According to r2SCAN on r2SCAN+rVV10 geometries, a C atom (in C2H5N; bonded to 3 H and N) of the adsorbed product of the step NMe2* → MeN=CH2* + H* (earlier: NMe2 is adsorbed alone) on clean Cu(111) (1.14 nm⁻² coverage) (remark: the product may have lower forms) has a Bader charge of C (ground state) of 0.32 e, a Bader charge of C (with the core hole, counting its charge) of -0.80 e and an adsorbate's gain of Bader electrons with the core hole (which overstates the charge transfer) of 0.49.

According to r2SCAN on r2SCAN+rVV10 geometries, a C atom (bonded to 2 C and O) of intact adsorbed hexafluoroacetylacetone (enol) on clean (100) surface of germanium with p(2×2) ordering of buckled dimers (0.78 nm⁻² coverage) has a Bader charge of C (ground state) of 0.62 e.

According to r2SCAN on r2SCAN+rVV10 geometries, a C atom (bonded to 2 H, C and Al; one of 2 alike) of intact adsorbed AlEt3 on bare AlN(10-10) (coverage 1.08 per nm²) (remark: partly dissociated, with a bond stretched by over 18%; at best metastable, as a reacted form is lower) has a Bader charge of C (ground state) of -0.61 e, a Bader charge of C (with the core hole, counting its charge) of -1.30 e, an adsorbate's gain of Bader electrons with the core hole (which overstates the charge transfer) of 0.14 and a range of the initial-state C 1s shifts over the like atoms (highest less lowest) of 0.14 eV.

At the r2SCAN on r2SCAN+rVV10 geometries level, a C atom (in C4H10AlO; bonded to 3 H and C; one of 2 alike) of reacted AlMe2(OiPr) (split into C4H10AlO (on Hf and O) and CH3 (on Hf)) on bare monoclinic HfO2(001) (coverage 0.95 per nm²) (remark: the surface is metastable, as it has a lower form; other products may be lower) shows a Bader charge of C (ground state) of 0.04 e, a Bader charge of C (with the core hole, counting its charge) of -1.11 e, an adsorbate's gain of Bader electrons with the core hole (which overstates the charge transfer) of 0.14 and a range of the initial-state C 1s shifts over the like atoms (highest less lowest) of 0.11 eV.

According to r2SCAN on r2SCAN+rVV10 geometries, a C atom (in C4H10AlO; bonded to 3 H and C; one of 2 alike) of the adsorbed product of the step AlMe2(OiPr) → AlMe(OiPr)* + Me* on clean Ir(111) (0.98 nm⁻² coverage) (remark: the product may have lower forms) has a Bader charge of C (ground state) of 0.04 e, a Bader charge of C (with the core hole, counting its charge) of -1.08 e, an adsorbate's gain of Bader electrons with the core hole (which overstates the charge transfer) of 0.41 and a range of the initial-state C 1s shifts over the like atoms (highest less lowest) of 0.13 eV.

According to r2SCAN on r2SCAN+rVV10 geometries, a C atom (bonded to 3 H and C; 2.3 Å above the adsorbate-free surface's top heavy atom) of intact adsorbed SiH2(NEt2)2 on pristine (0001) facet of β-phase Si3N4 (0.67 nm⁻² coverage) (remark: the surface is metastable, as it has a lower form; partly dissociated, with a bond stretched by over 18%; at best metastable, as a reacted form is lower) has a Bader charge of C (ground state) of 0.01 e, a Bader charge of C (with the core hole, counting its charge) of -1.11 e and an adsorbate's gain of Bader electrons with the core hole (which overstates the charge transfer) of 0.11.

At the r2SCAN on r2SCAN+rVV10 geometries level, a C atom (bonded to 3 H and Ga; C-Ga 1.96 Å) of intact adsorbed GaMe3 on pristine GaAs(110) (0.74 nm⁻² coverage) (remark: at best metastable, as a reacted form is lower) shows a Bader charge of C (ground state) of -0.42 e, a Bader charge of C (with the core hole, counting its charge) of -1.20 e and an adsorbate's gain of Bader electrons with the core hole (which overstates the charge transfer) of 0.21.

According to r2SCAN on r2SCAN+rVV10 geometries, a C atom (bonded to 3 H and O) of intact adsorbed MeOH on pristine Cu2O(111) (0.81 nm⁻² coverage) (remark: another termination may be more stable; the surface is metastable, as it has a lower form; includes a rearrangement of the slab; less sure, as electrons probably drifted into a level that the hole pulls down) has a Bader charge of C (with the core hole, counting its charge) of -0.62 e and an adsorbate's gain of Bader electrons with the core hole (which overstates the charge transfer) of 0.21.

At the r2SCAN on r2SCAN+rVV10 geometries level, a C atom (in C4CrO4; bonded to O and Cr, and to 2 Rh of the surface) of reacted Cr(CO)6 (split into C4CrO4 (on Rh) and 2 × CO (on Rh)) on clean Rh(111) (1.01 nm⁻² coverage) (remark: other products may be lower) shows a Bader charge of C (ground state) of 0.60 e, a Bader charge of C (with the core hole, counting its charge) of -0.10 e and an adsorbate's gain of Bader electrons with the core hole (which overstates the charge transfer) of 1.08.

At the r2SCAN on r2SCAN+rVV10 geometries level, a C atom (in CH3O3S; bonded to 3 H and S) of the adsorbed product of the step OH* + MeSO3H → O3SMe* + H2O on hydroxylated rutile SnO2(110), 4.7 OH_t and 4.7 OH_b per nm² (0.78 nm⁻² coverage) (remark: the product may have lower forms) shows a Bader charge of C (ground state) of -0.18 e, a Bader charge of C (with the core hole, counting its charge) of -1.22 e and an adsorbate's gain of Bader electrons with the core hole (which overstates the charge transfer) of 0.12.

At the r2SCAN on r2SCAN+rVV10 geometries level, a C atom (in a molecule with no bond to the surface; bonded to H, O and 2 C) of intact adsorbed AlMe2(OiPr) on Ru(0001) fully covered with fcc-site H (0.99 nm⁻² coverage) (remark: at best metastable, as a reacted form is lower) shows a Bader charge of C (ground state) of 0.62 e, a Bader charge of C (with the core hole, counting its charge) of -0.51 e and an adsorbate's gain of Bader electrons with the core hole (which overstates the charge transfer) of 0.28.

According to r2SCAN on r2SCAN+rVV10 geometries, a C atom (bonded to 3 H and Al, and to W of the surface) of intact adsorbed AlMe2(OiPr) on clean W(110) (0.88 nm⁻² coverage) (remark: at best metastable, as a reacted form is lower) has a Bader charge of C (ground state) of -0.76 e, a Bader charge of C (with the core hole, counting its charge) of -1.42 e and an adsorbate's gain of Bader electrons with the core hole (which overstates the charge transfer) of 0.73.